Calculated properties

[r2SCAN meta-GGA] (103)-oriented TiPd2Al3 surface (space group P4/mmm): surface energy = 1.52 J/m2